DFT results

crystal & symmetry & system & method & remark & result \\
\hline
MgCu$_{5}$ (10-10) surface & No. 155 & 7.8 Å film & DFT-PBEsol & - & surface formation energy 1.6 J/m² \\
Na$_{2}$Ga$_{2}$GeSe$_{6}$ & No. 43 & In$_{\mathrm{Ge}}$ center, 1 in 4 & DFT-PBEsol & - & substitutional energy 0.5 eV \\
Ti$_{3}$InAl$_{2}$ & No. 123 & - & DFT-HSE06 & doubtful: it includes the strain energy of another functional's geometry & heat of formation -0.4 eV atom⁻¹ \\
Ta$_{4}$W$_{3}$Mo & No. 47 & V$_{\mathrm{Ta}}^{×}$ center (next to 8 W), 32-atom cell & DFT-HSE06 & doubtful: the average over energy may be far from the value at the Fermi level itself, and can even change the other way & average DOS within approximately ±0.4 eV of the Fermi level 0.660 states/eV per atom \\
TaPt$_{2}$SSe$_{5}$ & No. 156 & V$_{\mathrm{Pt}}^{×}$ center (next to 3 S and 3 Se), 36-atom cell & HSE06+D3(BJ) & - & average DOS within approximately ±0.4 eV of the Fermi level 0.351 states/eV per atom \\
Ru$_{4}$Pt & No. 194 & Pd$_{\mathrm{Pt}}$ center, 25% Pd & DFT-PBEsol & - & average DOS within approximately ±0.4 eV of the Fermi level 0.936 states/eV per atom \\
Ti$_{2}$NbSi$_{2}$ & No. 127 & Sc$_{\mathrm{Ti}}$ center, 1 in 12 & r2SCAN+rVV10 & - & average DOS within approximately ±0.4 eV of the Fermi level 0.517 states/eV per atom \\
CoPtNi$_{2}$ & No. 119 & - & DFT-r2SCAN & doubtful & average DOS within approximately ±0.4 eV of the Fermi level 0.957 states/eV per atom \\
Ca$_{2}$RhF$_{8}$ (001) surface & No. 12 & 4.2 Å film & DFT-PBEsol & - & E$_{vac}$ − E$_{F}$ 7.8 eV \\
HfZrNb$_{2}$Si$_{2}$ (100) surface & No. 107 & 7.6 Å film & DFT-r2SCAN & - & E$_{vac}$ − E$_{F}$ 3.9 eV \\
MgLaPd$_{2}$Ge$_{2}$ & - & slab cut parallel to the (10-10) plane, about 8 Å thick (on the ordered crystal's own axes), with Ni for the outermost Pd & HISS+SOC & - & computed band gap 0.0 eV \\
SrCaHgAs2 & Cmc21 & (100) surface, 8.7 Å film & DFT-PBEsol & - & VBM depth below vacuum 4.0 eV \\